First-principles data

NbWCo2 in C2/m, No. 12
functional: r²SCAN
volume: 13.6 Å³ per atom

Bi4TeS5 in C2/m, No. 12
functional: r2SCAN+rVV10
density: 6.31 g/cm³
energy above competing phases: 135 meV/atom
cohesive energy: 3.07 eV/atom

dhcp Co in P6_3/mmc, No. 194
functional: r²SCAN
shear modulus: 106 GPa
Young's modulus: 274 GPa
expt.: Co (hcp, P63/mmc): Young's modulus 211 GPa; Co (ε, hcp, P63/mmc): shear modulus 77.3 GPa

CuCoIn2Se5 in P1, No. 1
functional: r2SCAN+rVV10
formation energy: -0.48 eV per atom

InRhVO6 in Cmcm, No. 63
functional: r²SCAN
density: 5.79 g/cm³
cohesive energy: 5.05 eV/atom
states at Fermi level: 0.132 per eV per atom

CaC2 in P-1, No. 2
functional: DD-r2SCANH
computed band gap: 1.39 eV

BaPrZnSbO6 in Pc
functional: r²SCAN
density: 7.04 g/cm³
energy above competing phases: 25 meV/atom

CsGa3Te8Cl12 in Pm
functional: HSE
computed band gap: 1.23 eV

Cu10W8O29 in C2/m
functional: HSE
volume: 13.6 Å³ per atom

FeNi2Ge3(021) slab in Pnma, No. 62
functional: r²SCAN
work function: 4.69 eV

Na2Cd2OTe2 in I4/mmm, No. 139
functional: r2SCAN, harmonic
lowest optical phonon at Γ (negative if imaginary) by r2SCAN: 45 cm⁻¹
highest phonon at Γ without the LO shift by r2SCAN: 338 cm⁻¹
lowest phonon among the waves that double the cell (negative if imaginary) by r2SCAN: 21 cm⁻¹
most imaginary phonon (negative, or 0 if there is none) by r2SCAN: 0 cm⁻¹
top of the phonon spectrum by r2SCAN: 387 cm⁻¹
mean phonon frequency by r2SCAN: 132 cm⁻¹

Ba3B2 in P4/mmm, No. 123
functional: r²SCAN
magnetic moment: 0.00 μB per atom

NiRuTaO6 in Pmmm, No. 47
functional: r2SCAN+U
shear modulus: 90 GPa
Young's modulus: 235 GPa

LaAsS in Pnma, No. 62
functional: G0W0 with spin-orbit coupling
computed band gap: 0.69 eV

orthorhombic CrB
functional: the RPA on formation and cohesion (on r2SCAN's orbitals)
formation energy by the RPA: -0.48 eV per atom
cohesive energy by the RPA: 5.09 eV per atom
expt.: formation enthalpy -75.31 kJ/mol (298 K)

NaMnTe2 in R-3m, No. 166
functional: r²SCAN
density: 5.10 g/cm³
cohesive energy: 2.93 eV/atom
states at Fermi level: 0.406 per eV per atom
expt.: NaMnTe2 (P3m1): density 4.068 g/cm³ (single crystal, X-ray density, single-crystal X-ray diffraction)